## zinc-blende GaSb, substitutional O on the Sb site
r²SCAN+rVV10 results
remark: this charge state isn't settled
shortest O–Ga bond length, q = -1: 1.99 Å
displacement of O from the lattice site in charge state -1: 0.72 Å